Computed values

Re4CN in P-6m2, no. 187
functional: DFT-r2SCAN
density: 18.62 g/cm3
signed distance to the hull of all other phases (positive above): 15 meV atom⁻¹
cohesive energy: 7.06 eV atom⁻¹
electronic DOS g(EF): 0.27 per eV per atom